Calculated properties

1. Si<sub>4</sub>GeC<sub>3</sub> in Cm, #8: PET-MAD-S 1.6 (machine-learned potential) formation energy 0.15 eV/atom
2. SrPt5 in P6/mmm: PBEsol formation energy -0.49 eV/atom
3. Hf<sub>5</sub>ZrN<sub>6</sub> in P-6m2, #187: rSCAN formation energy -1.99 eV/atom
4. NbW2S6 in Cm, sheet, 1 layer: PET-OMAD-S (machine-learned potential) (remark: doubtful: it includes the strain energy of another functional's geometry) formation energy -0.99 eV/atom
5. TiRuV<sub>4</sub>W<sub>2</sub>O<sub>20</sub> in Pm, #6: PBEsol (remark: doubtful: it includes the strain energy of another functional's geometry) formation energy -2.12 eV/atom
6. CoNbO<sub>4</sub> in C2/m, #12: PBEsol formation energy -2.03 eV/atom
7. CSi<sub>3</sub> in P3m1, #156: MACE-MPA-0 (machine-learned potential) formation energy 0.25 eV/atom
8. ordered MoS<sub>1.5</sub>Te<sub>0.5</sub> in P2<sub>1</sub>/m, #11, nanosheet, 1-layer: PET-MAD-S 1.6+D3(BJ) (machine-learned potential) formation energy -0.77 eV/atom
9. ordered Hf<sub>0.25</sub>Zr<sub>0.75</sub>N in Pm-3m, #221: LDA (remark: doubtful: it includes the strain energy of another functional's geometry) formation energy -2.17 eV/atom
10. wurtzite GaN in P63mc: PBEsol formation energy -0.59 eV/atom; vs measured: formation enthalpy = -37.7 kcal/mol (N2 equilibrium pressure)
11. NaSbSe2 in Fd-3m: revPBE+D3(BJ) (remark: doubtful: it includes the strain energy of another functional's geometry) formation energy -0.65 eV/atom
12. ordered Si<sub>1.5</sub>Ge<sub>0.5</sub>C in Imm2, #44: r2SCAN (remark: doubtful: it includes the strain energy of another functional's geometry) formation energy 0.09 eV/atom